Calculated properties

With DFT (LDA), we obtain for Co4GeSi3 (P21) a density of states N(E) averaged over approximately E_F ± 0.4 eV of 0.626 states/eV per atom.